Calculated properties

- (001) Au₂Ge₂Sr₃ surface [C2/m], 14.5 Å slab: optPBE-vdW work function 3.15 eV